First-principles data

We ran HSE06 on MgPb7Se7S (Cm) (remark: doubtful: it includes the strain energy of another functional's geometry) and found that its energy of mixing from MgPb7Se8 and MgPb7S8 in the C2/m structure is 2.725 meV/atom.

We ran HSE06 on MgPb7Se4S4 (#8) (remark: doubtful: it includes the strain energy of another functional's geometry) and found that its energy of mixing from MgPb7Se8 and MgPb7S8 in the C2/m structure is 6.967 meV/atom.